{"formula": "pyrochlore In₂Ge₂O₇", "xc": "DFT (r2SCAN)", "density [g/cm³]": 7.00, "energy above competing phases [meV/atom]": -8, "cohesive energy [eV/atom]": 4.79}
{"formula": "tetragonal In2 O10 Sr2 Ta3", "sg": "I4/mmm, tetragonal", "xc": "r2SCAN+rVV10", "density [g/cm³]": 6.93, "energy above competing phases [meV/atom]": 74, "cohesive energy [eV/atom]": 6.57, "states at Fermi level [per eV per atom]": 0.09}
{"formula": "triclinic Nb4 O11", "sg": "P1, triclinic", "xc": "DFT (r2SCAN)", "density [g/cm³]": 4.96, "cohesive energy [eV/atom]": 6.38}
{"formula": "monoclinic La2 Ni1 O6 Sn1", "sg": "P2₁/c, monoclinic", "xc": "r2SCAN+U", "density [g/cm³]": 7.07, "energy above competing phases [meV/atom]": 4}
{"formula": "orthorhombic Cr3 O20 Sb3 Sn4", "sg": "Cmm2, orthorhombic", "xc": "DFT (r2SCAN)", "density [g/cm³]": 6.44, "energy above competing phases [meV/atom]": 6, "cohesive energy [eV/atom]": 4.85}
{"formula": "trigonal B8 Er5 Rh2", "sg": "P-3m1, trigonal", "xc": "DFT (r2SCAN)", "density [g/cm³]": 9.59, "energy above competing phases [meV/atom]": 213, "states at Fermi level [per eV per atom]": 0.34}
{"formula": "K2YTe3", "sg": "P2/m", "xc": "DFT (r2SCAN)", "density [g/cm³]": 3.96, "energy above competing phases [meV/atom]": 42, "cohesive energy [eV/atom]": 3.52}
{"formula": "tetragonal Be2 Pt2 Zn1", "sg": "P4/mbm, tetragonal", "xc": "revTPSS", "density [g/cm³]": 13.28, "states at Fermi level [per eV per atom]": 0.23}
{"formula": "trigonal C28 Cu1 Hf32 S8", "sg": "P3m1, trigonal", "xc": "DFT (PBEsol)", "density [g/cm³]": 11.24, "energy above competing phases [meV/atom]": 64, "states at Fermi level [per eV per atom]": 0.13}
{"formula": "monoclinic N9 Ra2 Zr6", "sg": "P2₁/c, monoclinic", "xc": "DFT (r2SCAN)", "density [g/cm³]": 7.09, "energy above competing phases [meV/atom]": 10, "cohesive energy [eV/atom]": 6.35, "states at Fermi level [per eV per atom]": 0.30}
{"formula": "triclinic Hf7 Ni1 O16", "sg": "P1, triclinic", "case": "no spin", "xc": "DFT (r2SCAN)", "density [g/cm³]": 9.60, "cohesive energy [eV/atom]": 7.31}
{"formula": "monoclinic Sb1 Sc1 Zn1 Zr5", "sg": "C2, monoclinic", "xc": "r2SCAN+rVV10", "density [g/cm³]": 6.43, "energy above competing phases [meV/atom]": 75, "cohesive energy [eV/atom]": 5.17, "states at Fermi level [per eV per atom]": 0.89}
{"formula": "rhombohedral I3 In1 Li1", "sg": "R-3, rhombohedral", "xc": "optB88-vdW", "density [g/cm³]": 4.56, "energy above competing phases [meV/atom]": 66}
{"formula": "hexagonal Ba1 Pt1 Sb1", "sg": "P6₃/mmc, hexagonal", "xc": "DFT (r2SCAN)", "density [g/cm³]": 8.43, "energy above competing phases [meV/atom]": -65, "cohesive energy [eV/atom]": 4.51, "states at Fermi level [per eV per atom]": 0.60}
{"formula": "Mg16ReAs7N24", "sg": "Pm", "xc": "r2SCANh", "density [g/cm³]": 4.14}
{"formula": "shandite Co₃InSnS₂", "xc": "DFT (r2SCAN)", "density [g/cm³]": 7.32, "energy above competing phases [meV/atom]": 34, "cohesive energy [eV/atom]": 4.01}
{"formula": "triclinic Mg1 Mo1 O4", "sg": "P-1, triclinic", "xc": "DFT (r2SCAN)", "density [g/cm³]": 4.68, "cohesive energy [eV/atom]": 5.60}
{"formula": "triclinic Ga2 Mg10 O13", "sg": "P-1, triclinic", "case": "no spin", "xc": "DFT (r2SCAN)", "density [g/cm³]": 4.11, "cohesive energy [eV/atom]": 5.16}
{"formula": "monoclinic Co1 Ni3 Si4", "sg": "Pm, monoclinic", "xc": "DFT (r2SCAN)", "density [g/cm³]": 6.11, "energy above competing phases [meV/atom]": 8, "cohesive energy [eV/atom]": 5.14, "states at Fermi level [per eV per atom]": 0.25}
{"formula": "tetragonal Ge4 In1 S4 Se6 Tl1", "sg": "I-4, tetragonal", "xc": "r2SCAN+rVV10", "density [g/cm³]": 3.75, "cohesive energy [eV/atom]": 3.46}
{"formula": "tetragonal Be3 Ca2 F12 O4 S1 Sr2", "sg": "P-4m2, tetragonal", "xc": "r2SCAN+rVV10", "density [g/cm³]": 3.28, "energy above competing phases [meV/atom]": 30, "cohesive energy [eV/atom]": 5.43}
{"formula": "tetragonal Cu1 Pt5", "sg": "I4/mmm, tetragonal", "xc": "DFT (r2SCAN)", "density [g/cm³]": 19.54, "energy above competing phases [meV/atom]": 9, "cohesive energy [eV/atom]": 5.48, "states at Fermi level [per eV per atom]": 1.06}
{"formula": "rhombohedral Al4 Co3", "sg": "R-3m, rhombohedral", "xc": "DFT (r2SCAN)", "density [g/cm³]": 5.32, "energy above competing phases [meV/atom]": 99, "cohesive energy [eV/atom]": 4.47, "states at Fermi level [per eV per atom]": 0.66}
{"formula": "ZnGa3As3Te", "sg": "R3m", "xc": "r2SCAN+rVV10", "density [g/cm³]": 5.46, "cohesive energy [eV/atom]": 3.21}
{"formula": "ErRh3Si2", "sg": "Imma", "xc": "DFT (r2SCAN)", "density [g/cm³]": 9.47, "energy above competing phases [meV/atom]": -33, "states at Fermi level [per eV per atom]": 0.15}
{"formula": "cubic Nd3 Sb1 Te3", "sg": "P2₁3, cubic", "xc": "r2SCAN+rVV10", "density [g/cm³]": 7.27, "energy above competing phases [meV/atom]": 20}
{"formula": "monoclinic Al11 Cu10 F1 O23 Si1", "sg": "Pm, monoclinic", "xc": "r2SCAN+U+rVV10", "density [g/cm³]": 4.95, "energy above competing phases [meV/atom]": 55}
{"formula": "Co3Mn4O14", "sg": "Cc", "xc": "r2SCAN+U", "density [g/cm³]": 4.34, "energy above competing phases [meV/atom]": 121}
{"formula": "orthorhombic CoHPO₃·H₂O", "sg": "Ama2, orthorhombic", "xc": "r2SCAN+U+rVV10", "density [g/cm³]": 3.00, "energy above competing phases [meV/atom]": 31}
{"formula": "trechmannite AgAsS₂", "xc": "DFT (r2SCAN)", "density [g/cm³]": 4.64, "energy above competing phases [meV/atom]": -8, "cohesive energy [eV/atom]": 3.09, "observed": "density 4.77 g/cm³ (trechmannite, synthetic, X-ray density)"}
{"formula": "monoclinic Cs1 In1 Se2", "sg": "P2/m, monoclinic", "case": "no spin", "xc": "r2SCAN+rVV10", "density [g/cm³]": 4.68, "cohesive energy [eV/atom]": 3.21}
{"formula": "tetragonal Co3 Ti2 Zr1", "sg": "P4/mmm, tetragonal", "xc": "DFT (r2SCAN)", "density [g/cm³]": 7.03, "energy above competing phases [meV/atom]": 24, "cohesive energy [eV/atom]": 5.21, "states at Fermi level [per eV per atom]": 0.53}